Calculated properties

- cyclo-C(CH2CH3)CH2CH2CH2CH_ads at the Mo(110) surface: detailed balance with unit sticking on rev-vdW-DF2 (remark: this method missed its lab check on binding energies) log₁₀ of the desorption rate coefficient in s⁻¹ at 200 °C -0.1, log₁₀ of the desorption rate coefficient in s⁻¹ at 300 °C 3.1, log₁₀ of the desorption rate coefficient in s⁻¹ at 400 °C 5.4
- amorphous In-Ga-Zn-O (In:Ga:Zn = 5:1:6), O atom (neighbours Zn at 1.97 Å (which has 5 O), In at 2.04 Å (6 O), In at 2.15 Å (5 O), Zn at 2.41 Å (5 O)), defect-free, quenched sample 4, 1 eV broadening, energy scale calibrated to ZnO's measured peak: r2SCAN with a full core hole (remark: not checked against measurements; a learned potential made the glass) O K-edge absorption cross section at the 1st of 4 peaks 0.84 Mb, σ_peak (O K-edge, 2nd of 4 peaks) 0.76 Mb, σ_peak (O K-edge XAS, peak 3 of 4) 0.69 Mb, σ_abs at the 4th of 4 O K-edge maxima 0.43 Mb
- monocation [SnF(H2O)3]⁺ in water solution, distorted seesaw, singlet: B3LYP-D4/C-PCM with no outer waters Sn–F bond length 2.040 Å, shortest Sn–OH2 bond length 2.349 Å, longest Sn–OH2 bond length 2.474 Å
- two-HF pathway for Si–Ge cleavage in the SiH2(GeH3)-GeH3 model of SiGe in aqueous solution, 3 further explicit waters, etchant at 1 mol/L, its parts already together, direct path with no adduct: LC-ωPBE-D3(BJ)/SMD//B3LYP-D4 (remark: this method missed its lab check; the change with temperature is unreliable; ωB97M-V's barriers for Ge and SiGe are far above those from measured etch rates) log₁₀(k_TST/s⁻¹) per bond (80 °C, [preassociated etchant] = 1 M) -6.8